Calculated properties

Q: What does HSE06@PBE give for ZnIn2Se4 in I-4 (+2% biaxial strain in the (001) plane, other dimensions held)?
A: The calculated energy band gap is 1.7 eV.
Experiment gives unstrained ZnIn2Se4 (defect chalcopyrite, I-4) a band gap of 1.82 eV (298 K).

Q: What does revTPSS give for Bi₂TiFeO₆ in Amm2?
A: The calculated energy band gap is 0.3 eV.

Q: What does revPBE give for TiIrO₄ in I-4m2 (+2% strain applied along the [110] axis)?
A: The calculated energy band gap is 0.0 eV.

Task: estimate the rev-vdW-DF2 result for Ga4Se3S in Cm.
Answer: calculated energy band gap 0.8 eV